Calculated properties

Crystal, Symmetry, Theory, Result
Mg2 O4 Si1, "Fddd, no. 70", r2SCAN meta-GGA, ⟨q_Bader⟩(Mg) 1.77 e; ⟨q_Bader⟩(Si) 3.30 e; ⟨q_Bader⟩(O) -1.71 e
Al5 Cu4 Ni1, "C2/m, no. 12", r2SCAN meta-GGA, ⟨q_Bader⟩(Ni) -1.91 e; ⟨q_Bader⟩(Cu) -1.45 e; ⟨q_Bader⟩(Al) 1.54 e
C2 K1 O6 Sc1, "R-3, no. 148", r2SCAN meta-GGA, ⟨q_Bader⟩(K) 0.89 e; ⟨q_Bader⟩(Sc) 2.21 e; ⟨q_Bader⟩(C) 2.40 e; ⟨q_Bader⟩(O) -1.32 e
Ba2 Mn1 O6 U1, "Fm-3m, no. 225", r2SCAN+U, ⟨q_Bader⟩(Ba) 1.60 e; ⟨q_Bader⟩(Mn) 1.58 e; ⟨q_Bader⟩(U) 2.89 e; ⟨q_Bader⟩(O) -1.28 e
Au9 Sn2 Sr1, "R-3m, no. 166", r2SCAN meta-GGA, ⟨q_Bader⟩(Sr) 1.53 e; ⟨q_Bader⟩(Au) -0.28 e; ⟨q_Bader⟩(Sn) 0.49 e
Bi1 Pd1, "P2₁/c, no. 14", r2SCAN meta-GGA, ⟨q_Bader⟩(Pd) -0.41 e; ⟨q_Bader⟩(Bi) 0.41 e
Cd2 Na1 O6 Os1, "P2₁/c, no. 14", r2SCAN meta-GGA, ⟨q_Bader⟩(Na) 0.88 e; ⟨q_Bader⟩(Cd) 1.36 e; ⟨q_Bader⟩(Os) 2.78 e; ⟨q_Bader⟩(O) -1.06 e
YbFeTeO6, P-31c, r2SCAN+U, ⟨q_Bader⟩(Yb) 2.27 e; ⟨q_Bader⟩(Fe) 1.95 e; ⟨q_Bader⟩(Te) 3.46 e; ⟨q_Bader⟩(O) -1.28 e
Ge3 N4 Sr8, "Cc, no. 9", r2SCAN+rVV10, ⟨q_Bader⟩(Sr) 1.34 e; ⟨q_Bader⟩(Ge) -1.07 e; ⟨q_Bader⟩(N) -1.87 e
MgSO4, Pmn21, r2SCAN meta-GGA, ⟨q_Bader⟩(Mg) 1.80 e; ⟨q_Bader⟩(S) 4.11 e; ⟨q_Bader⟩(O) -1.48 e
La1 O12 Sr3 Ta3, "R3m, no. 160", r2SCAN meta-GGA, ⟨q_Bader⟩(Sr) 1.64 e; ⟨q_Bader⟩(La) 2.21 e; ⟨q_Bader⟩(Ta) 2.97 e; ⟨q_Bader⟩(O) -1.34 e
Ce4AmN5, I4/mmm, r2SCAN meta-GGA, ⟨q_Bader⟩(Ce) 1.78 e; ⟨q_Bader⟩(Am) 1.55 e; ⟨q_Bader⟩(N) -1.73 e
K3 Pb1 Pu3 Se8, "R-3m, no. 166", r2SCAN+rVV10, ⟨q_Bader⟩(K) 0.81 e; ⟨q_Bader⟩(Pb) 0.90 e; ⟨q_Bader⟩(Pu) 1.81 e; ⟨q_Bader⟩(Se) -1.10 e
Ba1 Pd3 Te2, "C2/m, no. 12", r2SCAN meta-GGA, ⟨q_Bader⟩(Ba) 1.35 e; ⟨q_Bader⟩(Pd) -0.22 e; ⟨q_Bader⟩(Te) -0.35 e
Ga1 Ta1 Zn2, "P4/mmm, no. 123", r2SCAN meta-GGA, ⟨q_Bader⟩(Ta) 0.80 e; ⟨q_Bader⟩(Zn) -0.21 e; ⟨q_Bader⟩(Ga) -0.37 e
Sr3PdAg, P21/c, r2SCAN meta-GGA, ⟨q_Bader⟩(Sr) 1.19 e; ⟨q_Bader⟩(Pd) -1.94 e; ⟨q_Bader⟩(Ag) -1.63 e